Calculated properties

We ran HSE06 hybrid DFT on rhombohedral NaLa6FeI12 (space group R-3) and found that its calculated smallest direct band-gap energy Eg,dir is 1.69 eV and its calculated Eg (with SOC) is 1.62 eV.
We ran GW (G₀W₀@r2SCAN) on LiAl(CN2)2 (space group Pbcn) and found that its calculated smallest direct band-gap energy Eg,dir is 6.36 eV, its Z_VBM is 0.81 and its QP renormalization factor Z_CBM is 0.83.
We ran r2SCAN+rVV10 on monoclinic KTlSn2Cl6 (space group C2/c) and found that its calculated smallest direct band-gap energy Eg,dir is 3.32 eV and its calculated Eg (with SOC) is 3.15 eV.
When trigonal KAgTiBr6 (space group P-31c) is calculated with r2SCAN+rVV10, the calculated smallest direct band-gap energy Eg,dir is 1.11 eV.
When triclinic C17H15NO4S (space group P-1) is calculated with HSE06 hybrid DFT, the calculated smallest direct band-gap energy Eg,dir is 3.80 eV and the calculated Eg (with SOC) is 3.77 eV.
When triclinic C24H38N4NiO4P2S4 (space group P-1) is calculated with HSE06 hybrid DFT, the calculated smallest direct band-gap energy Eg,dir is 1.96 eV.
When Ca4Ta2O9 (space group P21/c) is calculated with HSE06 hybrid DFT, the calculated smallest direct band-gap energy Eg,dir is 5.62 eV, the calculated Eg (with SOC) is 5.57 eV and the calculated lowest direct energy gap with spin–orbit effects is 5.58 eV.
We ran HSE06 hybrid DFT on Cr2GeS4 (space group Fd-3m) and found that its calculated smallest direct band-gap energy Eg,dir is 0.42 eV.
We ran HSE06 hybrid DFT on Tl2NiCo3F12 (space group C2/m) and found that its calculated smallest direct band-gap energy Eg,dir is 2.38 eV and its calculated Eg (with SOC) is 1.64 eV.
When monoclinic Ca2CoScO6 (space group P2_1/c) is calculated with r2SCAN+U, the calculated smallest direct band-gap energy Eg,dir is 0.79 eV.
When Na2PbUS4 (space group P2/m) is calculated with HSE06 hybrid DFT, the calculated smallest direct band-gap energy Eg,dir is 2.40 eV.
We ran HSE06 hybrid DFT on scheelite-type NaIO4 (space group I41/a) and found that its calculated smallest direct band-gap energy Eg,dir is 3.94 eV, its calculated Eg (with SOC) is 3.92 eV and its calculated lowest direct energy gap with spin–orbit effects is 3.94 eV.